{"formula": "monoclinic TlAuBr₃ (thallium gold bromide)", "sg": "#12", "xc": "DFT-HSE06", "computed VBM–CBM gap [eV]": 0.92}
{"formula": "alpha-Li₇VN₄", "xc": "DFT-r2SCAN", "formation energy [eV/atom]": -0.91}